The etch step (*C)3CH + H2O(g) → (*C)2CH(OH) + *CH (H2O breaking the C-C back bond) on diamond(111) fully capped with H (one H per top C, 1.0 ML) (0.88 nm² slab model) was studied in r2SCAN+rVV10 (remark: charges from the smooth valence density), where its AIM atomic charge of the reacting O at the TS geometry equals -1.07 e and its AIM atomic charge of the reacting H at the TS geometry equals 0.02 e.

The reaction O-H* + O-In(NMe2)2* → (O)2In(NMe2)* + HNMe2 (later ligand exchange; following O-H* + In(NMe2)3 → O-In(NMe2)2* + HNMe2; the grafted In is bonded to two O of the surface) on hydroxylated bixbyite In2O3(111), with 3.4 bridging OH per nm² (1.78 nm² cell) was studied in r2SCAN+rVV10, where its q<sub>B</sub>(reacting O, TS) equals -1.28 e, its q<sub>B</sub>(reacting H, TS) equals 0.56 e, its q<sub>B</sub>(reacting In, TS) equals 1.68 e and its q<sub>B</sub>(reacting N, TS) equals -1.16 e.

Within r2SCAN+rVV10, the etch step *Zn + *OH + HF(g) + NH3(g) → *Zn-F + H2O(g) + NH3(g) (HF turning OH into H2O, with NH3 as the proton's relay) on wurtzite ZnO(0001) surface bearing 5.6 bridging OH groups per nm² (1.08 nm² slab model) (remark: the polar slab has an unscreened field; the saddle covers only a later part of the step; charges from the smooth valence density) is found to have an AIM atomic charge of the reacting O at the TS geometry of -1.29 e, an AIM atomic charge of the reacting F at the TS geometry of -0.80 e and an AIM atomic charge of the reacting N at the TS geometry of -1.36 e.

Within r2SCAN+rVV10, the etch step (*O)2SiF2 + CF3(g) → (*O)SiF2(CF3) + *O• (CF3• breaking the Si-O back bond, from the Si side; once the site has reacted with 1 HF) on amorphous SiO<sub>2</sub> surface with an F coverage of 4.1 nm⁻² (Si site with initial d(Si–F) = 1.56, 1.57 Å and d(Si–O) = 1.60, 1.60 Å, 1.45 nm² supercell) (remark: one patch of a glass that a learned potential made; one site of one small amorphous model; the surface is metastable, as it has a lower form) is found to have a Bader atomic charge of the reacting oxygen atom in the transition-state structure of -1.03 e, a Bader atomic charge of the reacting silicon atom in the transition-state structure of 3.31 e and a Bader atomic charge of the reacting carbon atom in the transition-state structure of 1.27 e.